compound, symmetry, case, functional, remark, energy of the lowest plasmon for the best-conducting or the mean polarisation [eV]
Ti3VC4 (titanium vanadium carbide), #166, -, "r²SCAN, for the best-conducting or the mean polarisation", above a zero of ε1 at 1.05 eV that is too damped to count, 12.20
Sb1 Se3 Y4, #139, -, "r²SCAN, for the best-conducting or the mean polarisation", -, 2.00
Sr5Ti5O13 (strontium titanium oxide), #2, -, "r²SCAN, for the best-conducting or the mean polarisation", above a zero of ε1 at 1.27 eV that is too damped to count, 13.07
Th-Pd-Ag compound ThPd5Ag2, #139, -, "r²SCAN, for the best-conducting or the mean polarisation", above a zero of ε1 at 0.43 eV that is too damped to count, 9.65
Y2AuSi3 (yttrium gold silicide), #70, -, "r²SCAN, for the best-conducting or the mean polarisation", above a zero of ε1 at 0.81 eV that is too damped to count, 15.47
La3Cu2Ge4 (lanthanum copper germanide), #12, -, "r²SCAN, for the best-conducting or the mean polarisation", above a zero of ε1 at 0.66 eV that is too damped to count, 13.40
Nb-V-W compound NbVW2, #71, -, "r²SCAN, for the best-conducting or the mean polarisation", above a zero of ε1 at 2.37 eV that is too damped to count, 15.30
CaPdPb, P-62m, -, "r²SCAN, for the best-conducting or the mean polarisation", above a zero of ε1 at 0.90 eV that is too damped to count, 10.29
LaFeSi (lanthanum iron silicide), #129, -, "r²SCAN, for the best-conducting or the mean polarisation", above a zero of ε1 at 1.63 eV that is too damped to count, 14.19
ZrMo3N4 (zirconium molybdenum nitride), #221, "wavelength: 633, thickness: 10", "PBEsol, for the best-conducting or the mean polarisation", above a zero of ε1 at 4.24 eV that is too damped to count, 17.16
ThFe2Ge2 (thorium iron germanide), #139, -, "r²SCAN, for the best-conducting or the mean polarisation", above a zero of ε1 at 0.54 eV that is too damped to count, 16.25
Ti3CO2, Fddd, -, "r²SCAN, for the best-conducting or the mean polarisation", above a zero of ε1 at 3.47 eV that is too damped to count, 11.50
Y-In-Bi compound Y10In3Bi3, #189, "wavelength: 633, thickness: 10", "PBEsol, for the best-conducting or the mean polarisation", above a zero of ε1 at 0.42 eV that is too damped to count, 12.66
N1 Si3 Zr5, #193, -, "r²SCAN, for the best-conducting or the mean polarisation", above a zero of ε1 at 0.69 eV that is too damped to count, 17.27
Ca3N (calcium nitride), #164, -, "r²SCAN+rVV10, for the best-conducting or the mean polarisation", above a zero of ε1 at 2.58 eV that is too damped to count, 10.54
LuSi2 (lutetium disilicide), #63, -, "r²SCAN, for the best-conducting or the mean polarisation", above a zero of ε1 at 1.81 eV that is too damped to count, 16.65
ZrRhCu, Cmcm, -, "r²SCAN, for the best-conducting or the mean polarisation", above a zero of ε1 at 2.05 eV that is too damped to count, 10.79
Sc11Ru4, Fm-3m, -, "r²SCAN, for the best-conducting or the mean polarisation", above a zero of ε1 at 1.02 eV that is too damped to count, 10.10
NbCrGe (niobium chromium germanide), #189, -, "r²SCAN+rVV10, for the best-conducting or the mean polarisation", above a zero of ε1 at 0.49 eV that is too damped to count, 20.15
Zr2FeGe2 (zirconium iron germanide), #12, -, "r²SCAN, for the best-conducting or the mean polarisation", above a zero of ε1 at 0.70 eV that is too damped to count, 17.86
V-Sn compound V3Sn, #63, "wavelength: 555, thickness: 200", "PBEsol, for the best-conducting or the mean polarisation", above a zero of ε1 at 0.86 eV that is too damped to count, 18.84
La2O, R-3m, -, "r²SCAN, for the best-conducting or the mean polarisation", above a zero of ε1 at 3.19 eV that is too damped to count, 7.70
Hf5CrSb2 (hafnium chromium antimonide), #140, -, "r²SCAN, for the best-conducting or the mean polarisation", above a zero of ε1 at 0.83 eV that is too damped to count, 18.33
Heusler Co2MnGa, #225, -, "r²SCAN, for the best-conducting or the mean polarisation", above a zero of ε1 at 0.93 eV that is too damped to count, 16.21
B2 LaIn, -, -, "r²SCAN, for the best-conducting or the mean polarisation", above a zero of ε1 at 0.43 eV that is too damped to count, 10.16
MgHf3N4 (magnesium hafnium nitride), #221, "wavelength: 633, thickness: 10", "PBEsol, for the best-conducting or the mean polarisation", -, 2.53
α-yttrium trialuminide, -, "wavelength: 633, thickness: 10", "r²SCAN, for the best-conducting or the mean polarisation", above a zero of ε1 at 1.27 eV that is too damped to count, 14.62
GaMoO2, P2/c, -, "r²SCAN, for the best-conducting or the mean polarisation", above a zero of ε1 at 0.49 eV that is too damped to count, 12.79
CoTi6N4, Cmcm, -, "r²SCAN+rVV10, for the best-conducting or the mean polarisation", above a zero of ε1 at 1.92 eV that is too damped to count, 12.30
Zr10Sn3Bi3, P-62m, -, "r²SCAN, for the best-conducting or the mean polarisation", above a zero of ε1 at 1.20 eV that is too damped to count, 17.01
TmTa3C4 (thulium tantalum carbide), #65, -, "r²SCAN, for the best-conducting or the mean polarisation", above a zero of ε1 at 1.84 eV that is too damped to count, 22.30
La5SiTe4, I4/m, -, "r²SCAN, for the best-conducting or the mean polarisation", -, 1.26